inverse spinel magnesium ferrite [Imma] by BEEF-vdW (remark: without LO-TO splitting) => highest Γ-point phonon frequency 606 cm⁻¹
K3Cr2P3S12 [P21/c] by vdW-DF-cx (remark: it relaxed far from the starting structure) => ΔEf -0.73 eV/atom